Simulation summary

As3 Ga2 In1 (space group P6₃mc, no. 186) was studied in HSE06+D3(BJ), where its computed minimum direct band gap equals 0.389 eV.